Computed values

β-silicon nitride in P6$_{3}$/m, As$_\text{N}$ defect, 6h N position, q = +2, off-site As in a V_N–As_i-like configuration
functional: GGA-PBEsol
on-site IFC of As (softest axis): 8.6 eV/Å²
intermediate principal value of the onsite force-constant tensor Φ$_{ii}$ of the arsenic atom: 9.0 eV/Å²
on-site IFC of As (stiffest axis): 15.9 eV/Å²

3C-silicon carbide, As$_\text{Si}$ defect, net charge +1 e
functional: HSE06
diagonal element of the isotropic on-site force-constant matrix of As: 29.9 eV/Å²